r2SCAN run on orthorhombic Mn₃Pb(1 0 0) slab [#63] finished: surface energy = 0.8 J/m2
r2SCAN run on monoclinic Ag₄TeO₅(1 0 0) slab [#15] finished: surface energy = 0.5 J/m2
r2SCAN run on orthorhombic K₃MoN₃(1 1 1) slab [#63] finished: surface energy = 0.8 J/m2
r2SCAN run on trigonal ZrNb₃Mn₆Si₂(101̄1) slab [#156] finished: surface energy = 2.3 J/m2
r²SCAN+U run on rhombohedral Pb₃Fe₄O₉(101̄0) slab [#148] (remark: may be polar) finished: surface energy = 0.7 J/m2
r²SCAN+rVV10 run on HgZn4Se5 [C2], (112) surface finished: surface energy = 0.5 J/m2
r2SCAN run on Mo2N [Fd-3m], (311) surface finished: surface energy = 2.6 J/m2
r2SCAN run on Sr2RuO5 [Pnma], (100) surface finished: surface energy = 0.7 J/m2
r2SCAN run on monoclinic La₄Y₂O₉(2 0 1̄) slab [#12] finished: surface energy = 0.8 J/m2
r2SCAN run on orthorhombic KBaNbMoO₆(1 1 0) slab [#70] finished: surface energy = 1.1 J/m2
r²SCAN+rVV10 run on hexagonal Si₂N₃H (silicon nitride imide) [#176], (123̄0) facet finished: surface energy = 2.1 J/m2
PBEsol run on tetragonal Ti₄CrFeC₄H₂(1 1 0) slab [#99] finished: surface energy = 2.0 J/m2